DFT (r2SCAN) run on Cu4ICl3 (space group P-43m), -1% biaxial strain in the (111) plane finished: computed smallest direct gap = 1.026 eV
PET-OMat-S+D3(BJ) (machine-learned potential) run on SnSSe (space group P3m1), in the GeSSe lattice finished: shear modulus (Hill average) = 23.50 GPa, Young's modulus (Hill average) = 62.40 GPa, elastic constant C11 = 166.2 GPa, elastic constant C12 = 59.06 GPa, elastic constant C13 = 29.02 GPa, elastic constant C33 = 58.92 GPa
hybrid DFT (HSE06) run on zinc tin oxide ZnSn2O3, 2D sheet finished: ionization potential = 5.5 eV
Stillinger-Weber (force field) run on cadmium zinc sulfide CdZn4S5 (space group R3m) (remark: without LO-TO splitting) finished: highest zone-center phonon = 463 cm-1